{"formula": "OH-functionalized amorphous SiO2 (4.1 groups/nm²)", "case": "reaction O-H* + O-InEt2* → (O)2InEt* + C2H6 (later ligand exchange; following O-H* + InEt3 → O-InEt2* + C2H6; the grafted In is bonded to one O and one OH of the surface), slab area 1.45 nm² per cell", "xc": "transition-state theory on rev-vdW-DF2//r2SCAN+rVV10", "remark": "r2SCAN+rVV10 missed its lab check on barriers; one patch of a glass that a learned potential made", "common logarithm of the barrier-crossing rate coefficient in s⁻¹ at 100 °C": -3.1, "common logarithm of the barrier-crossing rate coefficient in s⁻¹ at 200 °C": 0.3, "common logarithm of the barrier-crossing rate coefficient in s⁻¹ at 300 °C": 2.6, "common logarithm of the barrier-crossing rate coefficient in s⁻¹ at 400 °C": 4.2}
{"formula": "a-Si3N4 (NH2 areal density = 4.3 nm⁻², NH areal density = 4.3 nm⁻²)", "case": "etch step (*N)SiF3 + HF(g) + H2O(g) → *NH + H2O(g) + SiF4(g) (HF breaking the last Si-N back bond, with H2O as the proton's relay; once the site has reacted with 2 HF; the site also has a dative bond to *NH2), reacting Si initially bonded to three F (1.61, 1.61, 1.63 Å) and two N (1.72, 2.15 Å), breaking the 1.72 Å bond, cell area 1.16 nm²", "xc": "transition-state theory on HSE06-D3(BJ)//r2SCAN+rVV10 with a ωB97M-V cluster correction", "remark": "r2SCAN+rVV10 missed its lab check on barriers; a higher saddle may lie on the way; its edge-sharing tetrahedra may be unusually reactive; one patch of a glass that a learned potential made; one site of one small amorphous model; the surface is metastable, as it has a lower form", "log10 of the rate constant in s⁻¹ for passage from the adsorbed state through the TS at 25 °C": -17.4, "log10 of the rate constant in s⁻¹ for passage from the adsorbed state through the TS at 250 °C": -5.2, "log10 of the rate constant in s⁻¹ for passage from the adsorbed state through the TS at 600 °C": 1.3}